Computed values

the study of adsorption in HSE06+D4 (starting from r2SCAN+rVV10's structures) predicts that the (01-12) surface of Mg4HfTi3N8 (R-3m) (slab: large) (remark: on one of two sides that nearly tie) has an adsorption energy E_ads of CO calculated using HSE06 with the D4 dispersion correction of -0.83 eV.

DFT (r2SCAN) gives BePdSe2 (P4_2/mmc) a magnetization M of 0.00 μB/atom.

DFT (r2SCAN) gives CuNi12VZn2 (P4/mmm) an E_f of -0.11 eV/atom.

r2SCAN+rVV10 gives Hf3N16Na3W8 (P-3m1) a shear modulus of 124 GPa and an E of 308 GPa.

DFT (r2SCAN) predicts that CsNaNb16O32Sr6 (Pm) has a ρ of 5.81 g cm⁻³, a ΔE vs. competing phases of 20 meV atom⁻¹ and a cohesive energy of 6.49 eV/atom.

r2SCAN+U+rVV10 predicts that La3TiO6 (Cmc21) (remark: the magnetic order is undecided) has a magnetization M of 0.10 μB/atom.

OFR2 predicts that Hf2MgN4Ti (P4/mmm) has an E_f of -1.75 eV/atom.

DFT (r2SCAN) predicts that C54 TiSi2 (Fddd) has a magnetization M of 0.00 μB/atom.